{"formula": "NbO5V", "sg": "P4/n", "xc": "r2SCAN+U", "static permittivity": 23.1}
{"formula": "As2F4HfPr2", "sg": "P-3m1", "xc": "DFT (r2SCAN)", "static permittivity": 32.0}
{"formula": "Lu2O12W3", "sg": "P-421m", "xc": "r2SCANh", "static permittivity": 7.2}
{"formula": "orthorhombic YFeO3", "sg": "Pnma", "xc": "r2SCAN+U, with HSE06's ε∞", "static permittivity": 24.2}
{"formula": "LiMgAlP2", "sg": "I-4", "xc": "DFT (r2SCAN)", "static permittivity": 10.5}
{"formula": "AsIn3S4Zn", "sg": "P1", "xc": "r2SCAN+rVV10", "static permittivity": 9.9}
{"formula": "MgPb4S4Se", "sg": "I4/m", "xc": "DFT (r2SCAN)", "static permittivity": 141.0}